Simulation summary

At the DFT-r2SCAN level, a neutral F interstitial in Cd4Zn4SSe7 (P3m1) (48-atom cell, from the pure elements) shows an energy of formation of -1.80 eV.